First-principles data

GGA-PBEsol gives Cs6OPo2 (P-3m1) an enthalpy of formation of -1.0 eV/atom.
MS-B86bl predicts that Ni3RuSi8 (Pm-3m) (remark: doubtful: it includes the strain energy of another functional's geometry) has an enthalpy of formation of -0.3 eV/atom.
r²SCAN predicts that IrRu2W (P4/mmm) has an enthalpy of formation of -0.2 eV/atom.
optB88-vdW predicts that pyrochlore Lu2O7Sn2 (remark: doubtful: it includes the strain energy of another functional's geometry) has an enthalpy of formation of -2.8 eV/atom.
r2SCAN+SOC predicts that Mg2Cd2HgTe5 (Imm2) has an enthalpy of formation of -0.7 eV/atom.
LDA predicts that Au8Sn (I4/mmm) (remark: doubtful: it includes the strain energy of another functional's geometry) has an enthalpy of formation of 0.0 eV/atom.
optPBE-vdW predicts that Cl4Po3Te (Cm) has an enthalpy of formation of -0.5 eV/atom.
LDA predicts that As2OSe2 (P21) (remark: doubtful: it includes the strain energy of another functional's geometry) has an enthalpy of formation of -0.5 eV/atom.
LDA predicts that GeO8SiSn2 (Imm2) (remark: doubtful: it includes the strain energy of another functional's geometry) has an enthalpy of formation of -2.2 eV/atom.
GGA-PBEsol gives AgLiO4S (I-4) an enthalpy of formation of -1.4 eV/atom.
HSE gives CuSi2 (Fm-3m) an enthalpy of formation of 0.3 eV/atom.
GGA-PBEsol gives MoNb2N3 (P63/mmc) an enthalpy of formation of -1.0 eV/atom.
r²SCAN gives FeNbW (Imma) an enthalpy of formation of 0.4 eV/atom.
PET-OMat-S (machine-learned potential) gives LaPd2Sn (R-3m) an enthalpy of formation of -0.8 eV/atom.
revTPSS gives C3Si2 (I-4m2) (remark: doubtful: it includes the strain energy of another functional's geometry) an enthalpy of formation of 0.0 eV/atom.
r²SCAN predicts that Co2FePb (Fm-3m) has an enthalpy of formation of 0.3 eV/atom.
optB88-vdW gives stibnite (Sb2S3) (Pnma) an enthalpy of formation of -0.4 eV/atom. When it is measured, the formation enthalpy is -141.8 kJ/mol (298 K).
GGA-PBEsol predicts that Ga4PtRu2 (I4/mmm) has an enthalpy of formation of -0.4 eV/atom.
PET-MAD-S 1.6+D3(BJ) (machine-learned potential) predicts that FrI3Mg (P63/mmc) has an enthalpy of formation of -1.7 eV/atom.
GGA-PBEsol predicts that Ba2MgPd (R3m) has an enthalpy of formation of -0.3 eV/atom.
MS1 predicts that Cd4STe3 (P3m1) has an enthalpy of formation of -0.5 eV/atom.
r2SCAN+D3(BJ) gives LaNbS4 (P2/c) (remark: doubtful: it includes the strain energy of another functional's geometry) an enthalpy of formation of -1.7 eV/atom.
HSE predicts that O3W (P21/c) has an enthalpy of formation of -2.1 eV/atom. Experimentally, O3W (α) has a formation enthalpy of -842.9 kJ/mol, or -2.184 eV/atom (298 K).
r2SCAN+rVV10 predicts that AuCoTe2 (P63/mmc) (remark: doubtful: it includes the strain energy of another functional's geometry) has an enthalpy of formation of -0.1 eV/atom.
HSE gives Ta2AuZn (P4/mmm) an enthalpy of formation of 0.0 eV/atom.
SevenNet-0 (machine-learned potential) predicts that BiGa2O8P (Cmmm) has an enthalpy of formation of -1.4 eV/atom.
HSE predicts that Cu2F6Te (P-31m) has an enthalpy of formation of -1.6 eV/atom.
SevenNet-l3i5 (machine-learned potential) predicts that Cd4SSe2Te (P4/mmm) has an enthalpy of formation of -0.4 eV/atom.
PET-OMat-S (machine-learned potential) predicts that Mg4Pt3AuGa2 (C2) has an enthalpy of formation of -0.7 eV/atom.
vdW-DF-cx gives STa3Te (Cmcm) (remark: doubtful: it includes the strain energy of another functional's geometry) an enthalpy of formation of -0.5 eV/atom.
r²SCAN gives Ni3Si (I4/mmm) an enthalpy of formation of -0.4 eV/atom. Experiment gives Ni3Si (Pm-3m) a formation enthalpy of -149.1 kJ/mol (298 K).
GGA-PBEsol predicts that AsBr6Cs2Na (Fm-3m) has an enthalpy of formation of -1.4 eV/atom.